monoclinic HfO2 in P21/c, W on Hf's site next to a vacancy of Hf
functional: HSE06
remark: the host may rearrange around W_Hf–v_Hf(+1); W_Hf–v_Hf can rearrange into a lower defect; the host may rearrange around v_Hf(-1)
pairing energy (positive means attraction) for (W(Hf)–V(Hf))[1+] formed from W(Hf)[2+] + V(Hf)[1−]: 0.93 eV